First-principles data

We ran GFN1-xTB (tight binding) on InAl2P3 [P3m1] and found that its atomic volume is 23.1 Å³ per atom.